| compound | space group | theory | remark | harmonic mean of the directional hole effective masses [m₀] |
|---|---|---|---|---|
| orthorhombic B5N2As3 | Imm2, orthorhombic | r2SCAN | doubtful: the gap is so narrow that the bands may be inverted | 0.257 |